DFT results

compound; system; theory; remark; initial-state In 1s binding-energy shift (relative to its element's mean in the defect-free film) [eV]; initial-state In 1s binding-energy shift (relative to the same atom without the defect) [eV]
amorphous InGaZnO4 (cooled at 3 K/ps); "In atom (bonded to 6 O; 3.47 Å from the defect) at interstitial H (charge -1; as H on metal; nearest metals Zn at 1.6 Å, Zn at 1.7 Å, Ga at 2.7 Å, In at 2.9 Å and In at 3.3 Å)"; r2SCAN; "not checked against measurements; a learned potential made the glass; usually not the lowest form at this charge; without the cell's charged background, about 0.2 eV higher per unit of positive charge; with the core hole its sign may differ"; -0.34; -0.15